Calculated properties

Formula & Symmetry & Case & Functional & Remark & Result \\
\hline
lutetium orthoaluminate & R32 & - & LDA & doubtful & direction-averaged hole mass m$_h$ (harmonic mean) 1.609 m0 \\
TiMoN$_2$ & P$\bar{3}$m1 & - & LDA & - & softest optical mode frequency at q = 0 (negative if unstable) 240.4 cm^-1 \\
ReMoTe$_4$ & - & isolated sheet & PBEsol & - & WF 4.45 eV \\
Mg2Cd2HgTe5 & P3m1 & - & PBEsol & doubtful: it includes the strain energy of another functional's geometry & ΔE$_f$ -0.49 eV per atom \\